- triclinic Ga3Al5N8 [P1, no. 1], ordered P1 structure with 58% unlike-atom pairs: r²SCAN energy relative to the Pm ordering with 50% unlike pairs -3.805 meV/atom
- monoclinic In3GaAl2N6 [Cm, no. 8]: HSE06 (remark: doubtful: it includes the strain energy of another functional's geometry) energy relative to the Pm ordering with 50% unlike pairs 0.269 meV/atom